DFT results

| compound | space group | functional | result |
|---|---|---|---|
| SrTaRuAs2 | I-4m2 | r2SCAN | average volume per atom 21.1 Å^3/atom |
| CsScCl3 | P63/mmc | r²SCAN+rVV10 | imaginary dielectric function ε2 (interband only) at 0.5 eV 0.48; imaginary dielectric function ε2 (interband only) at 0.75 eV 0.26; imaginary dielectric function ε2 (interband only) at 1 eV 0.19; imaginary dielectric function ε2 (interband only) at 1.25 eV 0.21; imaginary dielectric function ε2 (interband only) at 1.5 eV 0.13; imaginary dielectric function ε2 (interband only) at 2 eV 0.19 |